First-principles data

Task: estimate the r2SCAN with HSE06 band edges result for the NbC/AlGaN$_{2}$(000-1) interface (remark: this method failed its lab check).
Answer: electron barrier height 1.88 eV and hole barrier height 2.30 eV

Task: estimate the r2SCAN with HSE06 band edges result for the GdSi/Si(001) interface, with segregated Y (remark: this method failed its lab check; 4f levels left out).
Answer: electron barrier height 0.33 eV and hole barrier height 0.79 eV

Q: What does r2SCAN+rVV10 give for a film of Nb$_{3}$B$_{4}$(001) on RuSi(110) (remark: this method failed a lab check: work of separation)?
A: The work of separation per unit area is 4.41 J m⁻².

Task: estimate the r2SCAN with HSE06 band edges result for crystalline Ir$_{3}$Mo/a-HfO$_{2}$, with 4.5 interfacial O atoms per nm² (remark: a learned potential made the glass; doubtful).
Answer: hole barrier height 2.547 eV

Task: estimate the r2SCAN+rVV10 result for a film of TmAu(100) on Ag$_{2}$ZnSiO$_{4}$(010).
Answer: shortest interatomic distance across the interface 2.10 Å and interfacial dipole energy -1.49 eV

Q: What does r²SCAN give for PtSi on Si(001), with segregated La?
A: The interface energy E$_{int}$ is 0.30 J m⁻².

Task: estimate the r2SCAN+rVV10 result for a film of tetragonal MoO$_{2}$(100) on hexagonal ZnS(10-10) [4H polytype].
Answer: shortest interatomic distance across the interface 1.99 Å and interfacial dipole energy -0.29 eV

Task: estimate the r2SCAN+rVV10 with HSE06 band edges result for Fm-3m Ni(111) on P-3m1 CaMg2As2(0001) (remark: this method failed a lab check: a barrier's change between two metals on one substrate).
Answer: electron barrier height 0.46 eV and hole barrier height 1.38 eV

Task: estimate the r2SCAN with HSE06 band edges result for AlSc/a-Al$_{2}$O$_{3}$ (remark: a learned potential made the glass; doubtful).
Answer: hole barrier height 4.838 eV

Q: What does r2SCAN+rVV10 with HSE06 band edges give for SrY$_{2}$O$_{4}$(100) with a hexagonal CdS(10-10) overlayer?
A: The VBO (CdS relative to SrY$_{2}$O$_{4}$) is -0.42 eV and the CBO (CdS relative to SrY$_{2}$O$_{4}$) is -3.53 eV.

Q: What does HSE06+SOC give for In$_{0.1875}$Al$_{0.375}$Ga$_{0.4375}$As/InP grown on InP(001)?
A: The CBO (InP relative to In$_{0.1875}$Al$_{0.375}$Ga$_{0.4375}$As) is -0.160 eV, the VBO (In$_{0.1875}$Al$_{0.375}$Ga$_{0.4375}$As relative to InP) is 0.333 eV, the calculated E$_{g}$(In$_{0.1875}$Al$_{0.375}$Ga$_{0.4375}$As) is 1.210 eV and the calculated E$_{g}$(InP) is 1.384 eV.

Q: What does a dielectric-dependent hybrid+SOC give for LaAl0.25Sc0.75O3/SrZr0.5Hf0.5O3 on SrZr0.5Hf0.5O3(001)?
A: The VBO (LaAl$_{0.25}$Sc$_{0.75}$O$_{3}$ relative to SrZr$_{0.5}$Hf$_{0.5}$O$_{3}$) is 0.505 eV, the calculated E$_{g}$(LaAl$_{0.25}$Sc$_{0.75}$O$_{3}$) is 6.169 eV and the calculated E$_{g}$(SrZr$_{0.5}$Hf$_{0.5}$O$_{3}$) is 6.167 eV.